Within r2SCAN+rVV10 shifted to the HSE06 gap, triclinic Cd(N₂H₅)₂(SO₄)₂ [P1̄, #2] is found to have a refractive index at 26° from [001] at a wavelength of 589 nm of 1.62, a refractive index at 589 nm in a direction 45° from the a axis of 1.63 and a refractive index n at 43° from [010] (λ = 589 nm) of 1.63.
Within r2SCAN, hexagonal Mg₄PdPtSi₂ [P6̄m2, #187] is found to have an avg. Bader vol. (Mg) of 6.3 Å³, an avg. Bader vol. (Pd) of 32.0 Å³, an avg. Bader vol. (Pt) of 35.9 Å³ and an avg. Bader vol. (Si) of 21.3 Å³.